Computed values

An O atom (bonded to 2 In and 1 Ga; 1.80 Å from the defect) at interstitial H (charge +1; as a hydroxyl; nearest metals In at 2.5 Å, In at 2.7 Å, In at 2.7 Å, Ga at 2.7 Å and Ga at 2.8 Å) in InGaZnO4 (amorphous) was studied in LAK on r²SCAN geometries (remark: such values missed their lab check; a learned potential made the glass), where its nuclear quadrupole coupling constant C_Q of ¹⁷O equals 2.87 MHz. An O atom (bonded to 3 In; 3.71 Å from the defect) at interstitial H (charge -1; as a hydroxyl; nearest metals In at 2.6 Å, In at 2.7 Å, In at 2.8 Å, In at 2.9 Å and In at 3.0 Å) in In2O3 (amorphous) was studied in HSE06 on r²SCAN geometries (remark: such values missed their lab check; a learned potential made the glass; metals trap two of the electrons, and in HSE06 such forms are almost never as stable as charge +1; includes a lasting rearrangement of the glass), where its nuclear quadrupole coupling constant C_Q of ¹⁷O equals -4.57 MHz. An O atom (bonded to 3 Ga at 1.85 to 2.07 Å) in non-crystalline Ga-Zn oxide of metal composition Ga:Zn = 2:1 (defect-free, melt-quenched sample 2) was studied in LAK on r²SCAN geometries (remark: such values missed their lab check; a learned potential made the glass), where its nuclear quadrupole coupling constant C_Q of ¹⁷O equals 3.65 MHz. An O atom (bonded to 1 In and 2 Ga; 2.47 Å from the defect) at interstitial H (charge -1; as H on metal; nearest metals In at 1.9 Å, Ga at 2.0 Å, Ga at 2.1 Å, Ga at 2.8 Å and Zn at 3.4 Å) in a-In–Ga–Zn–O with cation ratio In:Ga:Zn = 4:2:3 was studied in HSE06 on r²SCAN geometries (remark: such values missed their lab check; a learned potential made the glass; usually not the lowest form at this charge), where its nuclear quadrupole coupling constant C_Q of ¹⁷O equals 5.73 MHz. Within r2SCAN, an O atom (neighbours Ga at 1.83 Å (which has 4 O), In at 2.03 Å (5 O), In at 2.26 Å (5 O); 2.41 Å from the defect) at interstitial H (charge -1; as H on metal; nearest metals Ga at 1.8 Å, In at 1.9 Å, Ga at 2.8 Å, In at 3.1 Å and In at 3.3 Å) in a-In–Ga–Zn–O with cation ratio In:Ga:Zn = 2:2:1 (remark: such values missed their lab check; a learned potential made the glass; usually not the lowest form at this charge) is found to have a nuclear quadrupole coupling constant C_Q of ¹⁷O of 4.52 MHz and an electric field gradient asymmetry parameter of 0.62. Within r²SCAN with semicore states, an O atom (bonded to 1 In and 3 Zn at 1.97 to 2.09 Å) in a-In–Ga–Zn–O with cation ratio In:Ga:Zn = 1:3:2 (defect-free, melt-quenched sample 4) (remark: such values missed their lab check; a learned potential made the glass) is found to have a nuclear quadrupole coupling constant C_Q of ¹⁷O of -2.38 MHz. An O atom (bonded to 2 In and 1 Zn at 1.95 to 2.13 Å) in non-crystalline In-Zn oxide of metal composition In:Zn = 5:1 (defect-free, melt-quenched sample 2) was studied in LAK on r²SCAN geometries (remark: such values missed their lab check; a learned potential made the glass), where its nuclear quadrupole coupling constant C_Q of ¹⁷O equals -3.37 MHz. An O atom (bonded to 1 Ga and 2 Zn; 2.92 Å from the defect) at interstitial H (charge -1; as a hydroxyl; nearest metals Zn at 2.4 Å, Ga at 2.6 Å, Ga at 2.7 Å, Zn at 3.0 Å and Ga at 3.0 Å) in a-In–Ga–Zn–O with cation ratio In:Ga:Zn = 1:1:2 was studied in r2SCAN (remark: such values missed their lab check; a learned potential made the glass; metals trap two of the electrons, and in HSE06 such forms are almost never as stable as charge +1; the sign means little, as η is near 1), where its nuclear quadrupole coupling constant C_Q of ¹⁷O equals 4.49 MHz and its electric field gradient asymmetry parameter equals 0.91. Within r²SCAN with semicore states, an O atom (bonded to 1 In, 1 Ga and 2 Zn at 1.96 to 2.13 Å) in a-In–Ga–Zn–O with cation ratio In:Ga:Zn = 1:2:1 (defect-free, melt-quenched sample 2) (remark: such values missed their lab check; a learned potential made the glass) is found to have a nuclear quadrupole coupling constant C_Q of ¹⁷O of 2.12 MHz. Within r2SCAN, an O atom (bonded to 2 In and 2 Zn; 2.49 Å from the defect) at an O vacancy (charge +2; the missing O was bonded to 2 In and 2 Zn; nearest metals In at 2.4 Å, Zn at 2.5 Å, Zn at 2.5 Å, In at 2.7 Å and Zn at 3.0 Å) in a-In–Ga–Zn–O with cation ratio In:Ga:Zn = 5:1:3 (remark: such values missed their lab check; a learned potential made the glass) is found to have a nuclear quadrupole coupling constant C_Q of ¹⁷O of -2.31 MHz and an electric field gradient asymmetry parameter of 0.17. Within LAK on r²SCAN geometries, an O atom (bonded to 1 In and 3 Zn; 2.81 Å from the defect) at an O vacancy holding one H (charge +1; as H on metal; the missing O was bonded to 2 In and 2 Zn; nearest metals Zn at 1.8 Å, Zn at 2.3 Å, In at 2.5 Å, In at 2.6 Å and Zn at 2.8 Å) in non-crystalline In-Zn oxide of metal composition In:Zn = 1:3 (remark: such values missed their lab check; a learned potential made the glass) is found to have a nuclear quadrupole coupling constant C_Q of ¹⁷O of 0.93 MHz. An O atom (bonded to 3 Ga; 3.74 Å from the defect) at an O vacancy holding one H (charge -1; as H on metal; the missing O was bonded to 3 Ga; nearest metals Ga at 1.6 Å, Ga at 1.9 Å, Ga at 2.4 Å, Ga at 3.2 Å and Ga at 3.5 Å) in Ga2O3 (amorphous) was studied in LAK on r²SCAN geometries (remark: such values missed their lab check; a learned potential made the glass; metals trap two of the electrons, and in HSE06 such forms are almost never as stable as charge +1; the sign means little, as η is near 1), where its nuclear quadrupole coupling constant C_Q of ¹⁷O equals -4.68 MHz. An O atom (bonded to 2 In, 1 Ga and 1 Zn; to 2 In and 1 Ga without the defect; 3.72 Å from the defect) at interstitial H (charge +1; as a hydroxyl; nearest metals Zn at 2.3 Å, Zn at 2.3 Å, Zn at 2.5 Å, In at 2.6 Å and In at 2.7 Å) in a-In–Ga–Zn–O with cation ratio In:Ga:Zn = 3:1:2 was studied in LAK on r²SCAN geometries (remark: such values missed their lab check; a learned potential made the glass), where its nuclear quadrupole coupling constant C_Q of ¹⁷O equals 3.33 MHz. An O atom (bonded to 3 In and 1 Zn; 3.37 Å from the defect) at interstitial H (charge -1; as H on metal; nearest metals In at 1.7 Å, Zn at 2.3 Å, Ga at 3.0 Å, In at 3.4 Å and In at 3.4 Å) in a-In–Ga–Zn–O with cation ratio In:Ga:Zn = 2:1:1 was studied in LAK on r²SCAN geometries (remark: such values missed their lab check; a learned potential made the glass; usually not the lowest form at this charge), where its nuclear quadrupole coupling constant C_Q of ¹⁷O equals 3.03 MHz. An O atom (bonded to 2 In, 1 Ga and 1 Zn; to 1 In, 1 Ga and 1 Zn without the defect; 3.71 Å from the defect) at an O vacancy (charge 0; the missing O was bonded to 2 In and 1 Zn; nearest metals In at 1.6 Å, In at 2.3 Å, Ga at 2.8 Å, Zn at 2.9 Å and Ga at 3.4 Å) in a-In–Ga–Zn–O with cation ratio In:Ga:Zn = 3:2:1 was studied in r2SCAN (remark: such values missed their lab check; a learned potential made the glass), where its nuclear quadrupole coupling constant C_Q of ¹⁷O equals 3.74 MHz and its electric field gradient asymmetry parameter equals 0.47. An O atom (bonded to 1 In and 3 Zn at 1.99 to 2.11 Å) in amorphous In-Zn oxide (In:Zn = 1:2) (defect-free, quenched sample 1) was studied in r²SCAN with semicore states (remark: such values missed their lab check; a learned potential made the glass), where its nuclear quadrupole coupling constant C_Q of ¹⁷O equals 2.78 MHz. An O atom (bonded to 3 In and 1 Zn at 1.99 to 2.33 Å) in amorphous In-Zn oxide (In:Zn = 2:1) (defect-free, quenched sample 1) was studied in HSE06 on r²SCAN geometries (remark: such values missed their lab check; a learned potential made the glass), where its nuclear quadrupole coupling constant C_Q of ¹⁷O equals -3.75 MHz. Within LAK on r²SCAN geometries, an O atom (bonded to 3 In and 1 Zn; 3.69 Å from the defect) at interstitial H (charge -1; as a hydroxyl; nearest metals Zn at 2.4 Å, Zn at 2.6 Å, Zn at 2.7 Å, Zn at 2.7 Å and Zn at 2.9 Å) in non-crystalline In-Zn oxide of metal composition In:Zn = 1:1 (remark: such values missed their lab check; a learned potential made the glass; it may ionize in a larger cell; metals trap two of the electrons, and in HSE06 such forms are almost never as stable as charge +1; includes a lasting rearrangement of the glass) is found to have a nuclear quadrupole coupling constant C_Q of ¹⁷O of 2.51 MHz. An O atom (bonded to 2 In and 1 Ga at 1.84 to 2.19 Å) in non-crystalline In-Ga oxide of metal composition In:Ga = 1:2 (defect-free, melt-quenched sample 2) was studied in HSE06 on r²SCAN geometries (remark: such values missed their lab check; a learned potential made the glass), where its nuclear quadrupole coupling constant C_Q of ¹⁷O equals 5.11 MHz. An O atom (bonded to 2 In and 1 Ga; to 3 In and 1 Ga without the defect; 2.95 Å from the defect) at an O vacancy (charge +2; the missing O was bonded to 2 In and 1 Ga; nearest metals In at 2.4 Å, In at 2.5 Å, Ga at 3.0 Å, In at 3.2 Å and Ga at 3.4 Å) in non-crystalline In-Ga oxide of metal composition In:Ga = 3:1 was studied in r2SCAN (remark: such values missed their lab check; a learned potential made the glass), where its nuclear quadrupole coupling constant C_Q of ¹⁷O equals 4.03 MHz and its electric field gradient asymmetry parameter equals 0.30. Within r2SCAN, an O atom (bonded to 2 In and 2 Ga at 1.92 to 2.32 Å) in non-crystalline In-Ga oxide of metal composition In:Ga = 1:1 (defect-free, melt-quenched sample 1) (remark: such values missed their lab check; a learned potential made the glass) is found to have a nuclear quadrupole coupling constant C_Q of ¹⁷O of 3.52 MHz and an electric field gradient asymmetry parameter of 0.27. Within HSE06 on r²SCAN geometries, an O atom (bonded to 1 In, 1 Ga and 2 Zn at 1.82 to 2.53 Å) in a-In–Ga–Zn–O with cation ratio In:Ga:Zn = 1:1:4 (defect-free, melt-quenched sample 4) (remark: such values missed their lab check; a learned potential made the glass) is found to have a nuclear quadrupole coupling constant C_Q of ¹⁷O of -3.76 MHz. Within r2SCAN, an O atom (bonded to 3 Ga; 3.25 Å from the defect) at interstitial H (charge +1; as a hydroxyl; nearest metals Ga at 2.4 Å, Ga at 2.6 Å, Ga at 2.6 Å, Ga at 2.8 Å and Ga at 3.4 Å) in non-crystalline Ga-Zn oxide of metal composition Ga:Zn = 5:1 (remark: such values missed their lab check; a learned potential made the glass; includes a lasting rearrangement of the glass) is found to have a nuclear quadrupole coupling constant C_Q of ¹⁷O of 4.28 MHz and an electric field gradient asymmetry parameter of 0.87. An O atom (bonded to 2 Ga and 1 Zn at 1.85 to 1.90 Å) in a-In–Ga–Zn–O with cation ratio In:Ga:Zn = 1:3:6 (defect-free, melt-quenched sample 4) was studied in r²SCAN with semicore states (remark: such values missed their lab check; a learned potential made the glass), where its nuclear quadrupole coupling constant C_Q of ¹⁷O equals 4.66 MHz.